Simulation summary

Crystal, Space group, Case, Functional, Remark, Result
Cu2MoZr5, "I4/mmm, No. 139", -, r²SCAN, -, ΔE_f 0.00 eV/atom
Ag2BaSiS3Se, "Cmc2_1, No. 36", -, HSE06, -, calculated band gap E_g 1.84 eV
W2Nb2C3, C2/m, -, MVS, -, N(E) within ~0.2 eV of E_F 0.393 states/eV per atom
YbHOSe, "P2_1/m, No. 11", -, EV93, -, ε_∞ (isotropic average) 5.139; static refractive index n(0) averaged over directions 2.267
SnHfGe2O8, "C2/m, No. 12", -, PBEsol+U, -, calculated band gap E_g 1.66 eV
Ag2SrTe2, "C2/c, No. 15", -, r²SCAN, -, calculated E_g^dir 1.489 eV
LiH3O2, C2/m, "+1.5% biaxial strain in the (001) plane, other dimensions held", r2SCAN+D3(BJ), -, electron band mass 0.55 mₑ
Al4Ga3N3As4, "Imm2, No. 44", -, MACE-MPA-0 (machine-learned potential), doubtful: it relaxed to a cell whose proportions differ from the given one's by over 8%, ΔE_f -0.40 eV/atom
TiZr2Hf2O10, "R3m, No. 160", -, PBEsol, -, ΔE_f -3.43 eV/atom
Ni2CoFe, "I4/mmm, No. 139", -2.4% equibiaxial strain in (001), r²SCAN, -, N(E) within ~0.2 eV of E_F 0.503 states/eV per atom; mean Fermi velocity ⟨v_F⟩ 4.512 10⁵ m/s; spin polarization P close to the Fermi level -48.04 %; largest single-site spin moment (m_max) 2.937 μ_B; E_strained − E_unstrained 14.65 meV per atom; average in-plane stress (tensile positive) -9.198 GPa
AuSb, "P2_1/m, No. 11", -, optPBE-vdW, -, mean atomic volume 23.7 Å³ per atom
VHf3N, "C2/m, No. 12", -, PBEsol, -, N(E) within ~0.2 eV of E_F 0.781 states/eV per atom
Nb4CrCuB4, P4/m, -, PBEsol, -, N(E) within ~0.2 eV of E_F 0.242 states/eV per atom; G_Hill 177.6 GPa; VRH-averaged elastic modulus E 435.5 GPa; elastic tensor component C11 451.1 GPa; elastic tensor component C12 160.1 GPa; elastic tensor component C13 177.5 GPa
Hf2N2Se, P63/mmc, -, mBJ, -, harmonic mean of the directional hole effective masses 0.470 mₑ
Mg2TiHg, P4/mmm, -, r²SCAN, -, N(E) within ~0.2 eV of E_F 0.781 states/eV per atom; mean Fermi velocity ⟨v_F⟩ 3.639 10⁵ m/s; G_Hill 36.26 GPa; VRH-averaged elastic modulus E 93.64 GPa; elastic tensor component C11 99.38 GPa; elastic tensor component C12 78.11 GPa
NiRuMoW, "Pmm2, No. 25", -1.6% axial strain in the [010] direction, PET-OMat-S (machine-learned potential), -, mean atomic volume 14.1 Å³ per atom